alpha-cristobalite SiO$_{2}$ (101) surface carrying 4.9 × 10¹⁴ single silanols/cm², band of the O-H stretch of OH bonded to Hf and Si (one mode per cell) at the reacting site before the step Hf-O-H* + AlMe3 → Hf-O-AlMe2* + CH4 (earlier: HfCl4 binds at O-H and loses Cl as HCl, then H2O replaces the grafted group's Cl with OH, releasing HCl (three times)), 1.6 nm² supercell by rev-vdW-DF2 (remark: such values missed their lab check in r2SCAN+rVV10) → ν̃_harm 3574 cm⁻¹